When a surface Mo atom (bonded to O and 10 Mo, and to Cl of the adsorbate; 1.1 Å below the adsorbate-free surface's top heavy atom; one of 3 alike) beside the adsorbed product of the step HfCl4 → HfCl3* + Cl* on 0.5 ML O(3-fold hollow)/Mo(110)-(2×1) (adsorbed at a surface density of 0.89 × 10¹⁴ per cm²) is calculated with r²SCAN+rVV10 (remark: the product may have lower forms), the internuclear distance of the molybdenum-oxygen bond is 2.06 Å, the minimum bond distance r_min(Mo–Mo) is 2.61 Å, the maximum Mo–Mo bond length is 3.23 Å and the Mo–Cl bond length to the adsorbate is 2.62 Å.